r2SCAN ΔSCF on r2SCAN+rVV10 geometries predicts that a C atom (in C2H5S; bonded to 3 H and C) of reacted EtSH (split into C2H5S (on Si) and H (on O)) on dried amorphous SiO₂ substrate with exposed, strained silicon sites and 1.4 × 10¹⁴ free OH groups per cm² (adsorbed at an areal density of 0.69/nm²) (remark: its lab check passed, but had no case like this; one small patch, and a learned potential made the glass; the surface is metastable, as it has a lower form; other products may be lower) has a binding energy E_b of the carbon 1s level with respect to the vacuum level of the surface without adsorbates (calibrated to one measured line) of 289.99 eV. r2SCAN ΔSCF on r2SCAN+rVV10 geometries gives a C atom (in C7H18NSi, which has no bond to the surface; bonded to 3 H and Si; C-Si 1.87 Å) of reacted trimethyl(pyrrolidino)silane (turned into C7H18NSi (with H from the slab, with no bond to the surface)) on (111) face of TiN with a full O adlayer, one-third H-capped, occupying the positions of the missing next N layer (adsorbed at an areal density of 1.08/nm²) (remark: its lab check passed, but had no case like this; an idealized termination; other products may be lower; a charge-transfer final state, so the main line may lie higher) a C 1s core-level binding energy relative to E_F (calibrated against one experimental peak) of 286.28 eV.